According to SevenNet-l3i5+D3(BJ) (machine-learned potential), HfZrGe2O8 (I-4) (+2% biaxial strain in the (001) plane) has a strain energy of 10.82 meV per atom and an average in-plane stress (tensile positive) of 8.094 GPa.

According to DFT (PBEsol), orthorhombic Na4TiP2O9 (Cmme) (-1% [001] uniaxial strain) has a strain energy of 0.314 meV per atom and a σ_uniaxial (tensile > 0) of -0.790 GPa.

At the DFT (PBE) level, Al2PAs (P-4m2) (+1.2% biaxial strain in the (001) plane) shows a strain energy of 2.255 meV per atom and an average in-plane stress (tensile positive) of 1.355 GPa.

At the PET-MAD-S 1.6 (machine-learned potential) level, hexagonal Ca2Sc2CAs2 (P-6m2) (+1.2% [0001] uniaxial strain) shows a strain energy of 1.247 meV per atom and a σ_uniaxial (tensile > 0) of 1.377 GPa.

According to WC, cubic ordered Sc0.75In0.25N (Pm-3m) (-2.4% (001) biaxial strain, out-of-plane dimension fixed) has a strain energy of 21.91 meV per atom and an average in-plane stress (tensile positive) of -13.39 GPa.

At the PET-OMat-S (machine-learned potential) level, L21 VFe2Al (-3% [001] uniaxial strain) shows a strain energy of 11.90 meV per atom and a σ_uniaxial (tensile > 0) of -11.21 GPa.

According to DFT (PBE), α-lithium aluminum oxide (-1.5% [0001] uniaxial strain) has a strain energy of 1.674 meV per atom and a σ_uniaxial (tensile > 0) of -3.838 GPa.

According to PET-OMAD-S (machine-learned potential), LiMg14SbO16 (P4/mmm) (+1.5% biaxial strain in the (110) plane, other dimensions held) has a strain energy of 4.929 meV per atom and an average in-plane stress (tensile positive) of 5.180 GPa.